Compound & Space group & Method & Remark & ΔE$_{mix}$ vs. Immm MgPd$_{2}$Zn$_{5}$ and Immm MgAu$_{2}$Zn$_{5}$ [meV per atom] \\
\hline
Zn$_{5}$AuPdMg & #12 & BEEF-vdW & doubtful: it includes the strain energy of another functional's geometry & 6.754 \\